hybrid DFT (HSE06) gives Y2ZnPtO6 (space group C2/m) a mean distance from the Y site to its 5 nearest neighbours of 2.270 Å.